Simulation summary

[DFT-r2SCAN] Mg₂PdAg [P4/mmm], under biaxial strain of +3.6% in the (110) plane: calculated energy band gap = 0.00 eV
[DFT-PBE] GaAlO3 [R-3c]: CBM effective mass = 0.30 m₀
[DFT-PBEsol] Co₂Cu₂Al [Imm2], -0.5% uniaxial strain parallel to [100] (remark: doubtful): ⟨ε_⊥⟩ = 0.187 %
[DFT (LDA)] BiSbSe₂ [P3m1], keeping the BiSbTe₂ lattice: calculated energy band gap = 0.00 eV